First-principles data

crystal  case  theory  remark  result
monoclinic hafnium(IV) oxide  defect pair of Nb incorporated on the Hf sublattice and the O vacancy, charge +1, on the O site with 4 Hf at 2.14 to 2.25 Å, atom: Nb with 6 O at 1.93 to 2.25 Å, part of the defect  r²SCAN  the vacancy's electrons may be shared out unevenly  net Bader charge on Nb in the ground state 2.08 e
bare Nb(110)  surface Nb atom (bonded to 10 Nb, and to Mo and 2 Cl of the adsorbate; level with the adsorbate-free surface's top heavy atom; one of 4 alike) beside the adsorbed product of the step MoCl5 → MoCl4* + Cl*, coverage 0.81 per nm²  r2SCAN on r2SCAN+rVV10 geometries  the product may have lower forms  Nb Bader charge (ground state) 0.34 e; q_Bader(Nb) with the core hole (hole charge included) -0.23 e; spread of initial-state Nb 3d5/2 binding-energy shifts over like sites (maximum minus minimum) 0.39 eV